We ran AM05 on P_N (site 2 of 5) in ordered Zr0.625Ti0.375N in P4/mmm, No. 123 (dopant: P, 12.5%) and found that its density of states within about 0.4 eV of the Fermi level is 0.432 states/eV per atom.